PBEsol (partly with r2SCAN force constants) + T-matrix and Boltzmann transport gives Mn on C's site in 3C-SiC in F-43m (charge +1, 2 unpaired electrons, Mn relaxed off the site, like an interstitial beside a vacancy, no free-carrier scattering, 1e20 defects/cm³) (remark: the same calculation in r2SCAN missed its lab check on dopants that give free carriers; leaves out scattering by the defect's spin or reorientation; from a small supercell, whose images affect the defect strongly) a mean phonon-defect scattering rate from the mass change alone (2 THz) of 0.20 ns⁻¹, a mean phonon-defect scattering rate from the mass change alone (3 THz) of 1.2 ns⁻¹, a mean phonon-defect scattering rate from the mass change alone (4 THz) of 5.5 ns⁻¹, a mean phonon-defect scattering rate from the mass change alone (6 THz) of 77 ns⁻¹, a mean phonon-defect scattering rate from the mass change alone (8 THz) of 93 ns⁻¹ and a mean phonon-defect scattering rate from the mass change alone (12 THz) of 47 ns⁻¹.